Simulation summary

Q: What does HSE06 give for tetragonal Cd2SnSiAs4 (I-42m)?
A: The VRH shear modulus G is 29.87 GPa, the Hill-averaged Young's modulus is 77.02 GPa, the elastic stiffness c11 is 83.60 GPa, the elastic stiffness c12 is 48.57 GPa, the elastic stiffness c13 is 47.20 GPa and the elastic stiffness c33 is 96.09 GPa.